ZnNbF6 [P312] was studied in SevenNet-l3i5 (machine-learned potential), where its Voigt–Reuss–Hill shear modulus equals 17.00 GPa, its E_Hill equals 44.29 GPa, its single-crystal elastic constant C11 equals 46.20 GPa, its single-crystal elastic constant C12 equals 26.37 GPa, its single-crystal elastic constant C13 equals 31.56 GPa and its single-crystal elastic constant C33 equals 79.35 GPa. C4Nb7Mo [No. 156] was studied in PET-MAD-S 1.6 (machine-learned potential), where its cell volume per atom equals 13.9 A^3/atom. Ca2OsO6 [P-3] was studied in MS0, where its cell volume per atom equals 11.9 A^3/atom. Mg2In3GaO8 [No. 166] was studied in TASK, where its harmonic mean of the directional hole effective masses equals 1.417 m_e. Ga3Al2PAs4 [No. 160] (ε_[11-20] = -2.4%, uniaxial) was studied in HSE06, where its calculated E_g^dir equals 1.890 eV, its strain energy per atom equals 5.230 meV/atom and its σ (uniaxial, tension positive) equals -3.146 GPa. Within HSEsol+SOC, TaVNi2Al2 [P-4m2] (remark: doubtful: the gap is so narrow that the bands may be crossed or inverted) is found to have a calculated electronic band gap of 0.08 eV. Within LAK, K6AgAuO2 [No. 187] (remark: doubtful: it includes the strain energy of another functional's geometry) is found to have a ΔE_f of -0.84 eV per atom. SrIrCuZn [R3m] (-1% uniaxial strain along [1-100]) was studied in GGA-PBEsol, where its electronic DOS in a window of about ±0.2 eV centered on the Fermi energy equals 0.448 states/eV per atom, its ⟨v_F⟩ equals 4.773 10⁵ m/s, its strain energy per atom equals 0.892 meV/atom and its σ (uniaxial, tension positive) equals -1.405 GPa.